We ran r²SCAN+rVV10 on a surface Hf atom (bonded to 4 O and 4 F; 2.4 Å below the adsorbate-free surface's top heavy atom) beside reacted AlMe3 (split into CH3Al (on F) and C2H6 (with no bond to the surface)) on F-terminated m-HfO2(-111) (18.3 F nm⁻²) (at a coverage of 0.76/nm²) (remark: the surface is metastable, as it has a lower form; other products may be lower) and found that its smallest bonded Hf–O distance is 2.08 Å, its maximum bond distance r_max(Hf–O) is 2.21 Å, its smallest bonded Hf–F distance is 2.18 Å and its maximum bond distance r_max(Hf–F) is 2.37 Å.